First-principles data

With HSE06 ΔSCF on r²SCAN geometries, we obtain for a tungsten–selenium divacancy (VW–VSe) in 2H-WSe$_{2}$ (P6$_{3}$/mmc) (2H polytype, at the measured lattice, charge 0, atom: W with 5 Se at 2.41 to 2.59 Å and 1 W at 2.90 Å, 2.4 Å from the defect) (remark: such values missed their lab check, which had only other elements) a ΔE$_{B}$(W 4f) relative to the perfect crystal of 0.06 eV.

Calculations on the band of the Mo-Cl stretch of Cl bonded to Mo (2 modes per cell) at the reacting site after the step O-H* + MoCl5 → O-MoCl4* + HCl on (0001)-oriented α-Al$_{2}$O$_{3}$ with a hydroxylated surface (15.3 bridging OH sites/nm²) (supercell cross-section 1.4 nm²) with rev-vdW-DF2 (remark: not checked against measurements; the product may have lower forms; less sure, as it couples to atoms that were held) yield an infrared intensity per cell for polarization perpendicular to the surface of 23 km/mol.

With r²SCAN+rVV10, we obtain for the reaction Hf(CH3)* + F* + Al(CH3)3(g) → Hf(CH3)2* + AlF(CH3)2(g) at the added Hf atom (originally bonded to 6 F) on HfF$_{4}$(100) carrying one additional HfF$_{4}$ formula unit (1.52 nm^2 surface supercell) (remark: not checked against measurements) an energy change on ligand uptake of 0.29 eV.

Calculations on the reaction Ga* + 3 F* + 3 SiCl4(g) → GaCl3(g) + 3 SiFCl3(g) at the added Ga atom (originally bonded to 6 F) on GaF$_{3}$(01$\bar{1}$2) carrying one additional GaF$_{3}$ formula unit (2.01 nm^2 surface supercell) with HSE06-D3(BJ)//r²SCAN+rVV10 (remark: r2SCAN+rVV10 missed its lab check on which materials etch) yield an overall reaction energy, normalised to the number of atoms removed of -0.16 eV.

With r²SCAN+rVV10, we obtain for the reaction HfCl4 → HfCl3* + Cl* at a full inhibitor layer of trimethoxy(propyl)silane (bound by Si(nPr)(OMe)3 + H* → SiC5H13O2* + CH4O; 2.5 per nm²), less one molecule per cell, on amorphous HfO2 with 6.7 OH per nm² (1.19 nm² cell) (remark: not checked against measurements; one patch of a glass that a learned potential made) a ΔE$_{r}$ for forming the adsorbed products from the non-interacting reactants of -1.26 eV.

With ωB97X-D3(BJ), we obtain for the gas-phase reaction SiCl(CH3)3 + C6H5OH → Si(CH3)3(OC6H5) + HCl (second reactant: a molecular model of a phenolic hydroxyl; surface modeled: an oxidised carbon mask, or a resist) a length of the first reactant's silicon–chlorine bond undergoing reaction of 2.08 Å, a Mayer's bond order for the reacting silicon-chlorine bond in the first-listed reactant of 1.09, an atomic charge of Si in the first reactant from Hirshfeld population analysis of 0.39 e, a H–O bond length (reacting bond, second reactant) of 0.96 Å and a MBO of the reacting H–O bond in reactant 2 of 0.96.

Calculations on an O atom (neighbours Zn at 1.97 Å (which has 4 O), Zn at 2.03 Å (5 O), In at 2.21 Å (6 O), In at 2.22 Å (6 O); 3.74 Å from the defect) at an O vacancy (charge +2; the missing O was bonded to 3 In; nearest metals In at 2.1 Å, In at 2.3 Å, In at 2.9 Å, Zn at 2.9 Å and Zn at 3.1 Å) in amorphous In-Zn oxide (In:Zn = 1:5) with r²SCAN ΔSCF (remark: not checked against measurements; a learned potential made the glass; includes a lasting rearrangement of the glass; without the cell's charged background, about 0.2 eV higher per unit of positive charge) yield an O 1s chemical shift in binding energy, referenced to the average of all O sites in the defect-free film of -0.67 eV.

Calculations on germanium on the silicon site (GeSi) in ZrSi$_{2}$ (zirconium silicide) (Cmcm) (Wyckoff 4c site of Si, shortest interatomic distance 2.39 Å (to Si)) with RPBE (remark: not checked against measurements) yield a formation energy above that of the most favorable Ge site, at the Zr-rich extreme where the formation energy of a native defect falls to zero of 0.10 eV, a formation energy above that of the most favorable Ge site, at the Si-rich extreme where the formation energy of a native defect falls to zero of 0.10 eV and a formation energy relative to the most stable Ge site, at the midpoint of the chemical potential range of 0.10 eV.

With rev-vdW-DF2, we obtain for the reaction Ru(EtCp)* → Ru(cyclo[C(CHCH3)CHCHCHCH])* + H* on Al-terminated RuAl(100) (remark: this method missed its lab check) an E$_{a}$ from the adsorbed reactant of 1.23 eV.

Calculations on a C atom (bonded to H, 2 C and Co; one of 5 alike) of intact adsorbed CoCp(CO)2 on pristine NiAl(110) (adsorbate coverage of 1.08 per nm²) with r²SCAN on r²SCAN+rVV10 geometries yield a C Bader charge (ground state) of -0.11 e, a Bader charge on core-ionised C, counting the hole's positive charge of -1.26 e, a number of electrons gained by the adsorbate on core-hole formation from Bader analysis, which overestimates the charge transfer of 0.76 and a range of initial-state C 1s core-level shifts among like atoms (max − min) of 0.18 eV.

With RPBE on r²SCAN+rVV10 geometries, we obtain for single Co atom on freestanding 1T-HfSe$_{2}$ monolayer with two Se vacancies at nearest sites on opposite faces (remark: not checked against measurements; the empty opening is metastable; leaving the opening costs more) a penetration barrier through the sheet from the landing site of 1.35 eV.

Calculations on lanthanum–silicon co-doped tetragonal Hf$_{0.5}$Zr$_{0.5}$O$_{2}$ (P42/nmc), on 6.25% and 3.12% of cation sites respectively, with 1.56% of O sites vacant as compensation (fully relaxed, single Zr$_{15}$Hf$_{14}$La$_{2}$SiO$_{63}$ SQS) with r²SCAN+rVV10 (remark: this method missed its lab check) yield an energy relative to the polar orthorhombic Pca2_1 phase of -23.1 meV per formula unit.

Calculations on c-[C(CH$_{2}$)CHCHCHCH]* + O* → c-[C(CH)CHCHCHCH]* + OH* on Ir(111) with rev-vdW-DF2 yield a stretched C-H bond length in the TS geometry (bond breaking) of 1.50 Å, a TS H···O distance (bond formation) of 1.15 Å, a modulus of the imaginary harmonic frequency of the transition structure on a rigid slab of 1092 1/cm, a net charge on the adsorbate at the saddle point (Bader partitioning) of -0.77 e and a ZPVE correction to the forward barrier height of -0.17 eV.

With detailed balance with unit sticking on rev-vdW-DF2, we obtain for AlBr2Cl adsorbed on Al-terminated Al3Ti(110) (remark: this method missed its lab check on binding energies) a log10(k$_{d}$/s⁻¹) for desorption at 200 °C of -5.1, a log10(k$_{d}$/s⁻¹) for desorption at 300 °C of -1.3 and a log10(k$_{d}$/s⁻¹) for desorption at 400 °C of 1.4.

Calculations on an ordered monolayer of the phosphonic acid C4H11O3P (R-PO(OH)2 → RPO3* + H2, R = butyl) on bare Cu(111) (5.21 molecules per nm², 2 per cell) with optB88-vdW on rev-vdW-DF2 geometries (remark: this kind of calculation missed its lab check; such changes were mostly too negative; noisy by about 0.05 eV; includes a rearrangement of the surface; without spin, though the layer may be magnetic) yield a change in work function after coating (Δφ) of -0.50 eV.

Calculations on AlCl3 adsorbed on bare Au(111) (coverage 0.86 per nm², intact) with rev-vdW-DF2 (remark: the same calculation in r2SCAN+rVV10 missed its lab check; the real surface's reconstruction is left out; counts from the monomer, though the vapour can be largely dimers) yield an adsorbate binding energy E$_{b}$ (more negative = stronger binding) of -1.03 eV.

With r²SCAN+rVV10, we obtain for the band of the twist of SiH2 bonded to Cl and Ge (one mode per cell) at the reacting site before the step SiH2Cl* → SiH* + HCl(g) (at two bonded surface atoms (Ge-SiH2Cl and Ge-H)) on Si(110) covered with hydrogen except at the reacting site (supercell cross-section 1.3 nm²) (remark: not checked against measurements; this method's intensities are noisy on Si and Ge, and weak ones by twofold or more) an infrared intensity per cell for polarization perpendicular to the surface of 0.0 km/mol.

Calculations on the reaction SiHI2* → SiI2* + H* on Si-terminated hexagonal MoSi2(10-11) with harmonic transition-state theory on rev-vdW-DF2 (remark: this method missed its lab check on barriers; the surface itself rearranges; an adsorbate has partly split; the saddle has no imaginary mode on a rigid slab; the barrier may be too low, as DFT didn't follow the whole path) yield a lg(k$_{fwd}$/s⁻¹) at 200 °C of 11.7, a lg(k$_{fwd}$/s⁻¹) at 300 °C of 11.8 and a lg(k$_{fwd}$/s⁻¹) at 400 °C of 12.0.

Calculations on interstitial H at the Σ11 (113)[1-10] symmetric tilt grain boundary in L12 Al3Sc (A = 1.11 nm² per solute) with RPBE (remark: not checked against measurements) yield a lowest segregation energy relative to an interstitial site in bulk Al$_{3}$Sc (negative = favored) of -0.73 eV.

With transition-state theory on optB88-vdW//r²SCAN+rVV10, we obtain for the reaction MoCl4* + H2 → MoHCl3* + HCl on amorphous SiO$_{2}$ (4.1 OH per nm²) that has undergone O-H* + MoCl$_{5}$ → O-MoCl$_{4}$* + HCl (10 Pa gas pressure, 1.45 nm² cell) (remark: not checked against measurements; from a constrained structure, not a true saddle; one patch of a glass that a learned potential made; the precursor's own reaction is doubtful; the slab has a lower form; with estimated vibrations) a log10 of the net rate per site in s⁻¹ at 150 °C, ignoring competing reactions of -8.5, a log10 of the net rate per site in s⁻¹ at 250 °C, ignoring competing reactions of -6.0, a log10 of the net rate per site in s⁻¹ at 350 °C, ignoring competing reactions of -4.3 and a log10 of the net rate per site in s⁻¹ at 450 °C, ignoring competing reactions of -3.1.

Calculations on F on O's site in amorphous InGaZnO4 of low density (4.75 g/cm³) (at an O site originally bonded to Ga at 1.80 Å, Zn at 1.91 Å, Zn at 2.10 Å, Fermi level at the conduction band minimum, against ½F2 and ½O2) with DFT (r2SCAN) (remark: a learned potential made the glass; not checked against measurements; one site in one model) yield a ΔE$_{f}$ (charge +1) of -0.85 eV.

Calculations on a Ga atom (bonded to 6 O at 1.89 to 2.28 Å) in indium gallium oxide (amorphous, 1 In per 2 Ga) (pristine, quenched model 2) with r²SCAN with semicore states (remark: such values missed their lab check; a learned potential made the glass; the sign means little, as η is near 1) yield a ⁷¹Ga NMR quadrupolar coupling parameter C_Q of -13.9 MHz.

Calculations on the gas-phase ion-pair formation e⁻ + IrH(chd) → Ir(chd)⁺ + H⁻ + e⁻ (chd: 1,3-cyclohexadiene) with B2GP-PLYP-D3(BJ)//ωB97X-D3(BJ) (remark: not checked against measurements) yield a 0 K thermochemical limit for the reaction of 9.20 eV.

With DFT-PBEsol, we obtain for the perovskite polymorph of SrHfO$_{3}$ ((001) layer biaxially strained by -2%, P21/m space group) (remark: not checked against measurements) a strain-induced energy change ΔE from the zero-stress state of 54.8 meV per formula unit and an average in-plane stress (tensile positive) of -6.6 GPa.